First-principles data

formula	space group	case	theory	result
PbSeO3	P21/m, no. 11	-	r2SCAN+rVV10	distance between the nearest selenium and oxygen atoms 1.69 Å; distance between the nearest lead and oxygen atoms 2.50 Å
ErBi2O4I	P4/mmm, no. 123	electrons as charge carriers	hybrid DFT (HSE06)	thermopower at 600 K for a doping level of 1e+18 cm⁻³ -404 uV/K; thermopower at 600 K for a doping level of 1e+19 cm⁻³ -214 uV/K; thermopower at 600 K for a doping level of 1e+20 cm⁻³ -72 uV/K